DFT results

r²SCAN gives rhombohedral Ba4 Hf1 O6 (#167) a bandgap pressure coefficient α_P of 20.5 meV/GPa, a theoretical volumetric deformation potential of the energy gap of -1.70 eV, a theoretical dE_g^dir/d ln V of -1.70 eV and an incompressibility K of 83.2 GPa. r²SCAN gives Hf2BC (Cmcm) an elastic shear modulus of 165 GPa, an elastic modulus of 396 GPa, a Poisson's ratio (μ) of 0.20, a crystal density of 12.3 g/cm³, an incompressibility K of 218 GPa and a universal anisotropy factor A_U of 0.12. r²SCAN gives cubic Fe4 Hf1 Ta1 (#216) an electric field gradient V_zz at Hf of 0.00 ×10²¹ V/m², an electric field gradient V_zz at Ta of 0.00 ×10²¹ V/m², an electric field gradient V_zz at Fe of -4.70 ×10²¹ V/m² and an asymmetry parameter of the electric field gradient at Fe of 0.00. r²SCAN gives Ca16Mg12Zn (Cm) a Zn 3d electron count per atom (filled states) of 10 and an occupied Zn 3d band centre relative to E_F of -7.05 eV. r2SCAN shifted to the HSE06 gap predicts that triclinic SrZn(OH)4·H2O (#2) has an index of refraction at 12° to the b-axis for a wavelength of 589 nm of 1.57, a 589 nm refractive index for polarization 31° off the c-axis of 1.57 and a n (λ = 589 nm, E at 57° to a) of 1.59. r2SCAN+rVV10 predicts that tetragonal Cl4 I2 Pd1 Rb2 (#139) has a closest Pd–Cl contact distance of 2.31 Å, a nearest-neighbour spacing d(I–I) of 2.85 Å and a closest Rb–Cl contact distance of 3.59 Å. r²SCAN gives the 119Sn Mössbauer effect in tetragonal Pd5 Si1 Sn1 (#123) an isomer shift (IS) at the Sn site relative to CaSnO3 or SnO2 of 1.62 mm/s, a tin quadrupole splitting Δ of 0.01 mm/s, an electric field gradient V_zz at Sn of -0.089 ×10²¹ V/m² and an asymmetry parameter of the electric field gradient at Sn of 0.00. r²SCAN predicts that tetragonal Al2 Mg1 Zn2 (#139) has a nearest-neighbour spacing d(Zn–Zn) of 2.39 Å, a closest Zn–Al contact distance of 2.59 Å and a closest Mg–Zn contact distance of 3.00 Å.